Crystal & Space group & Functional & Volume per atom [Å³ per atom] \\
\hline
Mg3Al & P63/mmc & PBEsol & 21 \\